monoclinic HfO2 [P21/c, #14], pair made of substitutional barium on the hafnium site and substitutional tantalum on the hafnium site, charge 0, spin 1/2, about C1 symmetry, nucleus: Ta with 7 O at 1.85 to 2.24 Å, part of the defect, 4.68 Å from the atom with the most spin by PBEsol on HSE06 geometries (remark: transition-metal guests' couplings missed their lab check; this charge is never the stable one; the PAW potential made test molecules' isotropic parts too large; the isotropic part lacks core polarization) => isotropic ¹⁸¹Ta hyperfine coupling a -0.85 MHz